Task: estimate the PBEsol result for Hf$_{2}$ZrTiO$_{8}$ [P1] (remark: doubtful: it includes the strain energy of another functional's geometry).
Answer: mixing enthalpy with respect to Pc HfZrO$_{4}$ and Pc HfTiO$_{4}$ 12.72 meV/atom